Calculated properties

When KNiPaS$_3$ [Cmcm] is calculated with r2SCAN meta-GGA, the K$_0$ is 42 GPa.

We ran r2SCAN meta-GGA on In(SeO$_3$)F [P$\bar{1}$] and found that its K$_0$ is 48 GPa.

We ran r2SCAN meta-GGA on FeRh$_4$ZnIn$_2$ [P4/mmm] and found that its K$_0$ is 188 GPa.

When BaMnC [P4/nmm] is calculated with r²SCAN+rVV10, the K$_0$ is 58 GPa.